Compound & Case & Functional & Remark & Result \\
\hline
amorphous InGaZnO_x (In/Ga/Zn molar ratio 1/3/2) & O vacancy holding one H (charge 0; with one electron trapped on metals) & DFT-r2SCAN & not checked against measurements; a learned potential made the glass; such forms are almost never the stable ones; some sites may ionize in a larger cell; some sites have a separate and much higher structure than the next lower charge's & total In, Ga and H hyperfine broadening of the ESR signal (1σ), average of 23 sites 172.1 mT; smallest overall electron spin resonance rms line width due to In, Ga and H hyperfine structure among 23 sites 26.5 mT; greatest overall electron spin resonance rms line width due to In, Ga and H hyperfine structure among 23 sites 661.0 mT; site-to-site scatter (1σ, 23 sites) in the standard deviation of the entire EPR pattern arising from In, Ga and H hyperfine interactions 159.7 mT \\
amorphous ternary oxide containing gallium and zinc in a mole ratio of 5 to 1 & O vacancy holding one H (charge 0; with one electron trapped on metals) & HSE06 on r2SCAN geometries & not checked against measurements; a learned potential made the glass; such forms are almost never the stable ones; some sites may ionize in a larger cell; some sites aren't minima in HSE06 & total In, Ga and H hyperfine broadening of the ESR signal (1σ), average of 32 sites 98.8 mT; smallest overall electron spin resonance rms line width due to In, Ga and H hyperfine structure among 32 sites 44.5 mT; greatest overall electron spin resonance rms line width due to In, Ga and H hyperfine structure among 32 sites 195.3 mT; site-to-site scatter (1σ, 32 sites) in the standard deviation of the entire EPR pattern arising from In, Ga and H hyperfine interactions 43.4 mT \\
reduced-density amorphous InGaZnO$_{4}$ (ρ = 5.53 g cm⁻³) & O vacancy with one H 2.6 Å away (charge 0; as H on metal; the missing O was bonded to 1 Ga and 3 Zn; the metals nearest to the vacant site are Ga at 2.0 Å, Zn at 2.3 Å, Zn at 2.6 Å, Zn at 2.8 Å and Zn at 3.3 Å) & LAK on r2SCAN geometries & not checked against measurements; a learned potential made the glass; the structure isn't a minimum in HSE06; it may ionize in a larger cell; this form is never the stable one in HSE06 & overall ESR hyperfine broadening from In, Ga and H nuclei (standard deviation σ) 64.4 mT; RMS field spread σ$_{B}$ of the whole In, Ga and H EPR hyperfine pattern about its center of gravity (largest single-nucleus contribution excluded) 28.8 mT; fractional spin participation ratio in a supercell of approximately 170 atoms 0.066 \\